## monoclinic ZrO₂ in P2₁/c, C_O–V_O, charge -1, spin 1/2, on the O site with 4 Zr at a mean 2.21 Å and the O site with 3 Zr at a mean 2.09 Å, about C1 symmetry, nucleus: Zr with 5 O at 2.11 to 2.20 Å and 1 C at 2.12 Å, 4.15 Å from the atom with the most spin
PBEsol on HSE06 geometries results
remark: hardly checked against measurements for such a metal; the orbital term is left out, and may be large; the isotropic part lacks core polarization
axial hyperfine parameter b of ⁹¹Zr (defined by A∥ = a + 2b): -5.74 MHz

## ordered Hf₀.₅Zr₀.₅O₂ in Pc, point defect Si_Hf, polar orthorhombic phase, Hf and Zr in alternate (001) planes, charge -1, spin 1/2, about C1 symmetry, nucleus: Zr with 7 O at 2.09 to 2.29 Å, 3.34 Å from the atom with the most spin
r²SCAN on HSE06 geometries results
remark: the isotropic part lacks core polarization; in a test radical the isotropic part was over 25% off the all-electron value
axial hyperfine parameter b of ⁹¹Zr (defined by A∥ = a + 2b): -0.73 MHz